[HSE06@PBE] Mg3HgSTe3 (P3m1): calculated bandgap = 1.37 eV
[PBE+D3(BJ)] β-OPb, free-standing 2D crystal, 2 layers: CBM depth below vacuum = 2.31 eV
[DFT (LDA)] CrSe2Ti(11-20) (P-3m1), 5.4 Å film: net magnetic moment μ = 1.03 μ_B/atom
[DFT-r2SCAN] Ir2P(111) (Fm-3m), 19.4 Å film: E_vac − EF = 5.03 eV
[DFT-r2SCAN] Al4Ir2MoRu2 (P3m1), neutral V_Al defect (next to 6 Al and 4 Ir), 36-atom cell: maximum host-atom displacement = 2.079 Å
[PBE+D3(BJ)] thortveitite-type In2O7Si2(110), 5.1 Å film: CBM depth below vacuum = 5.51 eV
[DFT-PBEsol] Hf5N6Nb (C2/m): density of electronic states g(E) within roughly 0.4 eV on either side of the Fermi level = 0.315 states/eV per atom
[LDA+SOC] BrGeI (P3m1): calculated minimum direct energy gap = 1.820 eV
[DFT-r2SCAN] LaO4Ta(010) (P2/c), 17.0 Å film: ionization energy = 7.03 eV
[DFT (LDA)] molybdenite (MoS2) (P6_3/mmc), neutral V_Mo defect, under +2.4% of biaxial strain in the (0001) plane, 24-atom cell (remark: doubtful: the moment doesn't fit the electron count, so bands are partly filled on this k-mesh): calculated highest occupied to lowest unoccupied eigenvalue gap = 0.000 eV
[DFT-PBEsol] ordered Ta0.5Nb0.5Ru3 (P4/mmm), neutral V_Ru defect (next to 4 Nb and 8 Ru), 32-atom cell: density of electronic states g(E) within roughly 0.4 eV on either side of the Fermi level = 1.077 states/eV per atom
[optB88-vdW] NbS2Se2W (P-6m2), neutral W_Nb defect, 24-atom cell (remark: doubtful): density of electronic states g(E) within roughly 0.4 eV on either side of the Fermi level = 0.314 states/eV per atom
[DFT-PBE] GeMg2O4Zn (P2/m): V/N = 10.8 Å3/atom
[DFT-r2SCAN] HfN6Zr5 (P-6m2): density of electronic states g(E) within roughly 0.4 eV on either side of the Fermi level = 0.258 states/eV per atom
[HSE03] HfZrO4 (Pc) (remark: doubtful: it includes the strain energy of another functional's geometry): energy relative to the composition-weighted average of HfO2 and ZrO2 in their Pca21 forms = 0.416 meV atom⁻¹
[HSEsol] pilsenite (Bi4Te3), (11-20) facet, 8.9 Å film: ionization energy = 4.37 eV
[PBE+D3(BJ)] ordered Mg0.5Cd0.5Cl2 (P2/c), free-standing 2D crystal, 2 layers: ionization energy = 7.95 eV
[DFT-HSE06] Mg2N4SiSn (I-4): calculated minimum direct energy gap = 3.734 eV
[DFT (LDA)] AlTi(001) (C2/m), 8.6 Å film: E_vac − EF = 3.90 eV
[DFT-PBEsol] hcp Zn(10-10) (P6_3/mmc), 6.9 Å film (remark: doubtful: it includes the strain energy of another functional's geometry): surface energy σ = 0.84 J/m^2 [measured: Zn (P63/mmc): mean surface energy 0.83 J/m² (at melting point)]
[DFT-PBEsol] ScAlO3 (R3c): formation energy per atom = -3.32 eV per atom
[DFT-PBEsol] Ge2Pd3PtSi2 (Pm): V/N = 15.3 Å3/atom
[MACE-MPA-0 (machine-learned potential)] Al2LaO6Y (Imm2), neutral Y_La defect, 60-atom cell, from the pure elements: E_form = 0.21 eV
[PET-OMat-S+D3(BJ) (machine-learned potential)] InGaS2 (R3m), Zn substituting for Ga, 1 in 7: substitution energy E_sub = 0.37 eV
[rev-vdW-DF2] geversite (PtSb2): density of electronic states g(E) within roughly 0.4 eV on either side of the Fermi level = 0.208 states/eV per atom
[DFT-PBE] orthorhombic GeNi(001) (Pnma), 8.8 Å film: surface energy σ = 1.37 J/m^2
[PBE+D3(BJ)] InS (R3m), free-standing 2D crystal, 2 layers: cleavage energy Ecl = 0.31 J/m^2
[DFT-PBEsol] C10GeSi8Sn (Pm): calculated bandgap = 1.08 eV
[HSE06@PBE] InAlPAs (P3m1), (11-20) surface, 8.2 Å film: ionization energy = 5.74 eV
[DFT (LDA)] 211 MAX phase AlCV2, neutral Vac_V defect, 32-atom cell, from the pure elements (remark: doubtful: it includes the strain energy of another functional's geometry): E_form = 4.12 eV
[DFT-PBEsol] Se2W, neutral V_Se defect in a sheet, 36-atom cell: thickness between the outermost atoms = 3.527 Å, average outward displacement of the defect's nearest neighbors = -0.050 Å, maximum host-atom displacement = 0.150 Å
[HSE06@PBE] rutile HfO2(001), 11.2 Å film: ionization energy = 6.70 eV